DFT results

GeO2 (rutile, P4₂/mnm, clean (110) surface), reaction Ge* + HCOOH(g) → Ge(HCOO)* + H* (on O) at a top Ge atom (originally bonded to 5 O), A = 1.43 nm² per surface cell by ωB97M-V//r2SCAN+rVV10 (remark: not checked against measurements; sensitive to the slab's thickness) => reaction energy of the ligand's uptake -2.61 eV
(2×2) phase of fcc-site O on Ir(111) at 1/4 ML coverage, surface Ir atom (bonded to 9 Ir, and to Al of the adsorbate; 1.3 Å below the adsorbate-free surface's top heavy atom) beside reacted AlEt3 (split into C4H10Al (on Ir and O) and C2H5 (on O)), adsorbed at an areal density of 0.98/nm² by r2SCAN+rVV10 (remark: other products may be lower) => shortest bond length Ir-Ir 2.64 Å, longest bond length Ir-Ir 2.79 Å, bond length Ir-Al (to the adsorbate) 2.46 Å